Computed values

Within r²SCAN, the (11-20) surface of BeO [R3m] is found to have a surface energy of 1.6 J/m2.
The (210) surface of CuV4S8 [F-43m] was studied in r²SCAN, where its surface energy equals 0.4 J/m2.
The (100) surface of Al₈Cu₆PbCaO₂₄ [Pm-3] was studied in r²SCAN (remark: may be polar), where its surface energy equals 1.2 J/m2.
Within r²SCAN, the (100) surface of olivine-type Ca₂GeO₄ is found to have a surface energy of 1.0 J/m2.
The (110) surface of LiCaLaWO6 [P21] was studied in r²SCAN, where its surface energy equals 0.9 J/m2.
Within r²SCAN, the (0001) surface of LaPbCaOF₅ [P3m1] (remark: may be polar) is found to have a surface energy of 0.6 J/m2.
Within r²SCAN+U+rVV10, the (010) surface of CrCuO₄ [P-1] is found to have a surface energy of 0.6 J/m2.
Within r²SCAN+rVV10, the (110) surface of Ag₃AsSe₄ [Pmn2₁] is found to have a surface energy of 0.3 J/m2.
The (102) surface of AlAuPt₂ [P4/mmm] was studied in r²SCAN, where its surface energy equals 1.4 J/m2.
The (21-30) surface of WC-type MoC was studied in r²SCAN, where its surface energy equals 3.6 J/m2.
Within r²SCAN, the (021) surface of Re₄Mo₂V₃N₈ [Pmn2₁] is found to have a surface energy of 2.7 J/m2.
The (121) surface of Al₂Ni₁₀Y₅ [Imm2] (spin-unpolarized) was studied in r²SCAN, where its surface energy equals 1.6 J/m2.
Within r²SCAN, the (210) surface of PtRuTiMg [F-43m] is found to have a surface energy of 2.4 J/m2.
The (10-2) surface of WO₃ [Pbcm] was studied in r²SCAN (remark: perhaps lowered by a distortion), where its surface energy equals 1.5 J/m2.
The (100) surface of V₂₆Pa [Im-3m] was studied in r²SCAN, where its surface energy equals 2.4 J/m2.
The (110) surface of TiFe₂Si [Fm-3m] (spin-unpolarized) was studied in PBEsol, where its surface energy equals 3.0 J/m2.
Within r²SCAN, the (111) surface of FeB [Cmcm] is found to have a surface energy of 2.2 J/m2.
Within LDA, the (110) surface of orthorhombic MgSiN₂ [Pna2₁] (remark: may be polar) is found to have a surface energy of 2.5 J/m2.
The (001) surface of Sr2AlSi2O6N [P-421m] was studied in r²SCAN, where its surface energy equals 1.4 J/m2.
The (001) surface of BeOsSi [I4mm] was studied in r²SCAN (remark: may be polar), where its surface energy equals 2.5 J/m2.
Within r²SCAN, the (010) surface of Rh₃Ni₂Ta₁₀ [Pnnm] (spin-unpolarized) is found to have a surface energy of 2.9 J/m2.
The (1-20) surface of Th₃La₅Ge₆ [P1] was studied in r²SCAN, where its surface energy equals 1.1 J/m2.
The (112) surface of Ga₂Ti₅ [P2₁/m] was studied in PBEsol, where its surface energy equals 2.0 J/m2.
The (211) surface of PtTa [P4/mmm] was studied in r²SCAN, where its surface energy equals 2.8 J/m2.
The (310) surface of Al₂GeO₅ [Cc] was studied in r²SCAN, where its surface energy equals 1.8 J/m2.
The (10-11) surface of TaAl₂S₆ [P-31m] was studied in r²SCAN+D4, where its surface energy equals 0.1 J/m2.
Within r²SCAN, the (210) surface of NH4AgZn2F6 [Pmn21] is found to have a surface energy of 0.5 J/m2.
The (120) surface of SO2 [Aea2] was studied in r²SCAN, where its surface energy equals 0.1 J/m2.
The (10-10) surface of Sc2Ta2W3Re2 [P-3m1] was studied in r²SCAN+rVV10, where its surface energy equals 3.1 J/m2.
Within r²SCAN+rVV10, the (210) surface of PtSn2O6 [P42/mnm] (remark: may be polar) is found to have a surface energy of 2.0 J/m2.
Within r²SCAN, the (100) surface of orthorhombic ScLaO₃ is found to have a surface energy of 1.2 J/m2.
The (112) surface of Zn₂CuNi₁₂V [P4/mmm] was studied in r²SCAN, where its surface energy equals 2.4 J/m2.